{"compound": "gaseous ZrCl3(NEtMe)", "system": "name: trichloro(ethylmethylamido)zirconium", "method": "G0W0@ωB97X-D3(BJ)//ωB97X-D3(BJ)", "remark": "not checked against measurements", "binding energy of occupied level 19 (counted from the highest, with levels of like energy grouped) [eV]": 24.6, "binding energy of occupied level 20 (counted from the highest, with levels of like energy grouped) [eV]": 28.0, "binding energy of occupied level 21 (counted from the highest, with levels of like energy grouped) [eV]": 38.0}
{"compound": "aluminium", "space_group": "Fm-3m", "system": "random distribution of Hf on the Al sublattice, 2.9 defects per 100 lattice sites, static lattice, directionally averaged", "method": "LDA + Kubo-Greenwood on PBEsol geometries", "residual resistivity [μΩ cm]": 13.1, "residual resistivity per defect concentration [μΩ cm per % of sites]": 4.5}
{"compound": "(2×1)-reconstructed Ge(100) surface with each dimer atom capped by a single H", "system": "etch step F2(g) → F (on a further Ge) + F (on the site's neighbour H), with the surface's Ge-H (the named bond) parted, which frees HF (the first reaction of F2 near the Ge-H end group's bond of (*Ge)2(*GeH)GeH), in-plane cell area of 1.28 nm²", "method": "r2SCAN+rVV10", "change in the cell's outward dipole (with the products adsorbed, from the surface before the step) [e Å]": -0.05}
{"compound": "amorphous In-Ga-Zn oxide (In:Ga:Zn = 2:1:3)", "system": "Zn atom (bonded to 4 O; 2.80 Å from the defect) at interstitial H (charge -1; as H on metal; nearest metals Zn at 1.6 Å, Zn at 1.7 Å, Zn at 2.8 Å, Zn at 2.8 Å and Ga at 3.0 Å)", "method": "r2SCAN", "remark": "such values missed their lab check; a learned potential made the glass; usually not the lowest form at this charge", "quadrupole coupling C_Q of ⁶⁷Zn [MHz]": 23.8, "field-gradient asymmetry η": 0.84}
{"compound": "4H-carborundum", "system": "pair made of a Cl atom occupying a C lattice site and a vanadium atom occupying a Si lattice site, 4H structure, defect charge +1, electron spin 3/2, C and Si lattice sites both quasicubic, nearly Cs-symmetric", "method": "DD-PBE0 on HSE06 geometries", "net spin on all the C atoms [electrons]": 0.34, "net spin on all the Cl atoms [electrons]": 0.06, "net spin on all the Si atoms [electrons]": 0.85, "net spin on all the V atoms [electrons]": 1.75}
{"compound": "the reaction CH3* → CH2* + H* on Co/Si-terminated CoSi2(110)", "method": "rev-vdW-DF2", "remark": "not checked against measurements", "reaction energy (each species adsorbed separately) [eV]": -0.05}
{"compound": "Ge-centred dangling bond with Si₂Ge back-bonds near the SiO2/Si0.5Ge0.5(001) interface with Si0.5Ge0.5 at its own relaxed lattice constant", "system": "0.5 Å into the Si0.5Ge0.5 from interface 2, total charge 0, reaction: Ge-H → H in one of that atom's back bonds", "method": "RPBE + transition-state theory with a kT/h prefactor", "remark": "one path at one site in one model; the same calculation in HSE06 missed its lab check", "log10 of the zero-point-corrected forward rate per second (at 125 °C)": -2.8, "log10 of the zero-point-corrected forward rate per second (at 400 °C)": 3.9}
{"compound": "adsorbate-free Nb(110) surface", "system": "ordered monolayer of the amine C8H19N (R-NH2 → RNH2*, R = octyl), molecules packed at 3.72 per nm², 2 to a cell", "method": "optB88-vdW on rev-vdW-DF2 geometries", "remark": "this kind of calculation missed its lab check; such changes were mostly too negative; noisy by about 0.05 eV", "change in work function on coating [eV]": -2.34}
{"compound": "C-doped GaSb (F-43m, 6.25% of Sb sites substituted, 1.1×10²¹ cm⁻³)", "system": "regular array of uncharged dopant atoms, r2SCAN+rVV10-optimized cell of the undoped host, spin-orbit effects omitted", "method": "TASK on r2SCAN geometries", "remark": "not checked against measurements", "Fermi level below the valence band edge (undoped host with as many holes in rigid bands) [eV]": 0.415, "density of states at the Fermi level (undoped host with as many holes in rigid bands) [per eV per cm³]": 4.5e+21}
{"compound": "diamond(111):H at one monolayer, one H bonded to each outermost C atom", "system": "etch step (*C)3CH + H(g) → (*C)2CH2 + *C• (H• breaking the C-C back bond), in-plane cell area of 0.88 nm²", "method": "r2SCAN+rVV10", "length of the new C-H bond in the product [Å]": 1.10}
{"compound": "the aqueous cleavage of the Ta-O bond of TaO(OH)2-OTaO(OH)2 (a cluster model of Ta2O5) by OH⁻", "system": "2 further explicit waters, etchant at 1 mol/L, hydrolysis", "method": "LC-ωPBE-D3(BJ)/SMD//B3LYP-D4", "remark": "this method missed its lab check; rough, as its top isn't a saddle; the metal has fewer neighbors than in many solids, so may react far more easily than its film; the metal may hold too few waters; ωB97M-V's barriers on metals are below measured ones; forms with a further bridge, which can be much lower, were left out", "Gibbs energy barrier at 25 °C (largest rise from the reactants or any minimum reached first) [kJ/mol]": 47.9, "log10 of the Eyring rate per bond in s⁻¹ (25 °C, 1 mol/L of etchant)": 4.4}
{"compound": "N(CH3)2-precovered (3.9 nm⁻²), Si-terminated NbSi2(10-12) with adsorbed CH3", "system": "A = 1.53 nm²", "method": "rev-vdW-DF2", "shortest bond from adsorbate C to surface Si [Å]": 1.94, "shortest bond from adsorbate C to surface Nb [Å]": 2.71, "shortest bond from adsorbate H to surface Nb [Å]": 2.18, "longest C-H bond length within the adsorbate [Å]": 1.13}